Calculated properties

aqueous [In(C3H4N2)2(OH)(H2O)3]²⁺, octahedral, singlet, ligand bound by 2 ring N, protonated at ring N ×2; ligand, in any protonation state: imidazole
functional: B3LYP-D4/C-PCM with no outer waters
O-H bond length of the most positive H: 0.972 Å
zero-point energy: 610.8 kJ/mol
coordination number of In: 6

aqueous [Ti(NH3)(H2O)6]⁴⁺, capped trigonal prismatic, singlet
functional: B3LYP-D4/C-PCM with no outer waters
O-H bond length of the most positive H: 0.976 Å
zero-point energy: 513.2 kJ/mol
coordination number of Ti: 7

[Ce(C2H6O7P2)(OH)(H2O)5]⁺(aq), dodecahedral, singlet, ligand bound by 2 phosphoryl O, protonated at alcohol O and phosphoryl O ×2; ligand, in any protonation state: 1-hydroxyethane-1,1-diphosphonate
functional: B3LYP-D4/C-PCM with no outer waters
O-H bond length of the most positive H: 0.971 Å
zero-point energy: 630.0 kJ/mol
coordination number of Ce: 8

[Fe(C2O4)2(H2O)2]²⁻ anion in water, octahedral, quintet, ligand bound by 4 carboxyl O; ligand, in any protonation state: oxalate
functional: B3LYP-D4/C-PCM with no outer waters
O-H bond length of the most positive H: 0.970 Å
zero-point energy: 260.4 kJ/mol
coordination number of Fe: 6

[Pb(C2H7NO)2(H2O)]2+ cation in aqueous media, roughly square pyramidal, singlet, ligand bound by 2 alcohol OH and 2 amine N, protonated at coordinated alcohol O ×2; ligand, in any protonation state: ethanolamine
functional: B3LYP-D4/C-PCM with no outer waters
O-H bond length of the most positive H: 0.970 Å
zero-point energy: 587.7 kJ/mol
coordination number of Pb: 5

aqueous [Hf(C2O4)(OH)(H2O)4]⁺, pentagonal bipyramidal, singlet, ligand bound by 2 carboxyl O; ligand, in any protonation state: oxalate
functional: B3LYP-D4/C-PCM with no outer waters
O-H bond length of the most positive H: 0.972 Å
zero-point energy: 357.9 kJ/mol
coordination number of Hf: 7

aqueous [Ce(H2P2O7)(H2O)7]⁺, capped square antiprismatic, doublet, ligand bound by 2 phosphoryl O, protonated at phosphoryl O ×2; ligand, in any protonation state: pyrophosphate
functional: B3LYP-D4/C-PCM with no outer waters
O-H bond length of the most positive H: 0.973 Å
zero-point energy: 578.4 kJ/mol
coordination number of Ce: 9

aqueous [WO3(C6H5O)(OH)]²⁻, distorted trigonal bipyramidal, singlet, ligand bound by 1 phenolic O; ligand, in any protonation state: phenolate
functional: B3LYP-D4/C-PCM with no outer waters
O-H bond length of the most positive H: 0.971 Å
zero-point energy: 303.7 kJ/mol
coordination number of W: 5